{"formula": "AmOI", "case": "2D sheet", "xc": "r2SCAN meta-GGA", "remark": "doubtful; without LO-TO splitting", "highest optical phonon frequency at Γ [1/cm]": 431}
{"formula": "Ni2PtWGe2", "sg": "P4mm, tetragonal", "xc": "PET-OMat-S (machine-learned potential)", "remark": "without LO-TO splitting", "highest optical phonon frequency at Γ [1/cm]": 279}
{"formula": "LaKI4", "sg": "P4/mmm, tetragonal", "xc": "LDA+SOC", "remark": "without LO-TO splitting", "highest optical phonon frequency at Γ [1/cm]": 131}
{"formula": "TaPdF6", "sg": "Fm-3m, cubic", "xc": "PET-MAD-S 1.6 (machine-learned potential)", "remark": "without LO-TO splitting", "highest optical phonon frequency at Γ [1/cm]": 670}
{"formula": "Sn4CdZnSr4O2S12", "sg": "P-4, tetragonal", "xc": "DFT (PBEsol)", "remark": "without LO-TO splitting", "highest optical phonon frequency at Γ [1/cm]": 609}
{"formula": "Pd9HfSi2", "sg": "P4/mmm, tetragonal", "xc": "PET-MAD-S 1.6 (machine-learned potential)", "remark": "without LO-TO splitting", "highest optical phonon frequency at Γ [1/cm]": 232}
{"formula": "IrC6N6H3", "sg": "P-31m, trigonal", "xc": "DFT (PBEsol)", "remark": "without LO-TO splitting", "highest optical phonon frequency at Γ [1/cm]": 2316}
{"formula": "AgPd2Sb", "sg": "P4/mmm, tetragonal", "xc": "DFT (PBEsol)", "remark": "without LO-TO splitting", "highest optical phonon frequency at Γ [1/cm]": 182}
{"formula": "Sn4CuLiScHf", "sg": "Pmm2, orthorhombic", "xc": "PET-OMat-S (machine-learned potential)", "remark": "without LO-TO splitting", "highest optical phonon frequency at Γ [1/cm]": 426}
{"formula": "As2TeO6", "sg": "Cmce, orthorhombic", "xc": "MACE-MPA-0+D3(BJ) (machine-learned potential)", "remark": "without LO-TO splitting", "highest optical phonon frequency at Γ [1/cm]": 710}
{"formula": "GaCo4", "sg": "I4/m, tetragonal", "xc": "r2SCAN meta-GGA", "remark": "doubtful; without LO-TO splitting", "highest optical phonon frequency at Γ [1/cm]": 265}
{"formula": "BiLa2As", "sg": "P4/mmm, tetragonal", "xc": "MACE-MPA-0 (machine-learned potential)", "remark": "without LO-TO splitting", "highest optical phonon frequency at Γ [1/cm]": 137}
{"formula": "WTaSe5", "sg": "C2/c, monoclinic", "xc": "PET-OMAD-S (machine-learned potential)", "remark": "without LO-TO splitting", "highest optical phonon frequency at Γ [1/cm]": 308}
{"formula": "FeSc2Mg", "sg": "P4/mmm, tetragonal", "case": "-2% biaxial strain in the (001) plane", "xc": "r2SCAN meta-GGA", "remark": "without LO-TO splitting", "highest optical phonon frequency at Γ [1/cm]": 277}
{"formula": "YCaPTe", "sg": "R3m, rhombohedral", "xc": "DFT (PBEsol)", "remark": "without LO-TO splitting", "highest optical phonon frequency at Γ [1/cm]": 253}
{"formula": "Ni5Co", "sg": "P4/mmm, tetragonal", "xc": "PET-OMat-S (machine-learned potential)", "remark": "without LO-TO splitting", "highest optical phonon frequency at Γ [1/cm]": 285}
{"formula": "CrRb3Se4", "sg": "I-43m, cubic", "xc": "SevenNet-l3i5 (machine-learned potential)", "remark": "without LO-TO splitting", "highest optical phonon frequency at Γ [1/cm]": 357}
{"formula": "ordered Ta0.5Nb0.5S4", "sg": "P422, tetragonal", "xc": "PET-OMat-S (machine-learned potential)", "remark": "without LO-TO splitting", "highest optical phonon frequency at Γ [1/cm]": 386}
{"formula": "Ga4PAsSb2", "sg": "I-42m, tetragonal", "xc": "PET-OMat-S (machine-learned potential)", "remark": "without LO-TO splitting", "highest optical phonon frequency at Γ [1/cm]": 309}
{"formula": "YAu4Hg2", "sg": "I4/mmm", "xc": "PET-OMAD-S (machine-learned potential)", "remark": "without LO-TO splitting", "highest optical phonon frequency at Γ [1/cm]": 192}
{"formula": "C4Br6", "sg": "C2/m, monoclinic", "xc": "DFT-LDA", "remark": "without LO-TO splitting", "highest optical phonon frequency at Γ [1/cm]": 2258}
{"formula": "InGa3Al4Se8", "sg": "P3m1", "xc": "MACE-MPA-0+D3(BJ) (machine-learned potential)", "remark": "without LO-TO splitting", "highest optical phonon frequency at Γ [1/cm]": 395}
{"formula": "V3MoC4", "sg": "P4/mmm", "xc": "HSE06 hybrid DFT", "remark": "without LO-TO splitting", "highest optical phonon frequency at Γ [1/cm]": 723}
{"formula": "Co7Ag2Ru3", "sg": "P3m1, trigonal", "xc": "PET-OMat-S (machine-learned potential)", "remark": "without LO-TO splitting", "highest optical phonon frequency at Γ [1/cm]": 277}
{"formula": "TlCuSe", "sg": "P4/nmm", "xc": "BEEF-vdW", "remark": "without LO-TO splitting", "highest optical phonon frequency at Γ [1/cm]": 145}
{"formula": "BeMgSi2P4", "sg": "I-4, tetragonal", "xc": "PET-OMat-S (machine-learned potential)", "remark": "without LO-TO splitting", "highest optical phonon frequency at Γ [1/cm]": 520}
{"formula": "AgMo", "sg": "Pmma, orthorhombic", "xc": "SevenNet-0 (machine-learned potential)", "remark": "without LO-TO splitting", "highest optical phonon frequency at Γ [1/cm]": 180}
{"formula": "MoRu2Co", "sg": "Pmm2", "xc": "DFT (PBEsol)", "remark": "without LO-TO splitting", "highest optical phonon frequency at Γ [1/cm]": 238}
{"formula": "CsHTe", "sg": "P21/m, monoclinic", "xc": "PBEsol+D4", "remark": "without LO-TO splitting", "highest optical phonon frequency at Γ [1/cm]": 1999}
{"formula": "Ag3Hf", "sg": "P4/nmm, tetragonal", "xc": "PET-MAD-S 1.6 (machine-learned potential)", "remark": "without LO-TO splitting", "highest optical phonon frequency at Γ [1/cm]": 165}
{"formula": "FeKF6", "sg": "R-3, rhombohedral", "xc": "PET-OMat-S (machine-learned potential)", "remark": "without LO-TO splitting", "highest optical phonon frequency at Γ [1/cm]": 609}
{"formula": "SrZn4Sn", "sg": "F-43m", "xc": "PET-OMAD-S (machine-learned potential)", "remark": "without LO-TO splitting", "highest optical phonon frequency at Γ [1/cm]": 166}